Formula; Case; Theory; Shortest Ir–Ir bond length [Å]; Maximum bond distance r_max(Ir–Ir) [Å]; Interatomic distance of the Ir-Cl bond (substrate to adsorbate) [Å]; Interatomic distance of the Ir-Ta bond (substrate to adsorbate) [Å]
clean Ir(111); "surface Ir atom (bonded to 9 Ir, and to Cl and Ta of the adsorbate; 0.1 Å above the adsorbate-free surface's top heavy atom; one of 2 alike) beside intact adsorbed TaCl5, coverage 0.98 per nm²"; r²SCAN+rVV10; 2.70; 2.81; 2.43; 2.91